La2O3 in R-3 by DFT (LDA) => theoretical VBM–CBM gap 3.42 eV [observed: La2O3 (P-3m1): band gap 6.0 eV]
La<sub>2</sub>PtAl<sub>3</sub> in #166, at 2 GPa by PET-MAD-S 1.6 (machine-learned potential) => lowest optical phonon frequency at Γ (imaginary shown as negative) 82.61 cm^-1
Hf4InGaN2 in P-6m2 by r2SCAN+D3(BJ) => average DOS within approximately ±0.2 eV of the Fermi level 0.280 states/eV per atom
LiSc<sub>2</sub>TaO<sub>6</sub> in #146, +2.25% (0001) biaxial strain by DFT-PBEsol (remark: without LO-TO splitting) => maximum zone-center phonon frequency (no LO-TO splitting) 716 cm^-1
HfNb3Se6 in R-3 by MACE-MPA-0 (machine-learned potential) => lowest optical phonon frequency at Γ (imaginary shown as negative) 45.57 cm^-1
Cd<sub>2</sub>Hg<sub>2</sub>SeS<sub>2</sub>Te in #6, -1% uniaxial strain parallel to [010] by SevenNet-l3i5 (machine-learned potential) => energy relative to the unstrained structure 0.319 meV atom⁻¹, uniaxial stress (tension positive) -0.343 GPa
La<sub>3</sub>LuS<sub>4</sub> in #65 by DFT (LDA) => average volume per atom 22.6 A^3/atom
Zr<sub>3</sub>Ta<sub>2</sub>AlC<sub>2</sub> in #156 by DFT (LDA) => average DOS within approximately ±0.2 eV of the Fermi level 0.661 states/eV per atom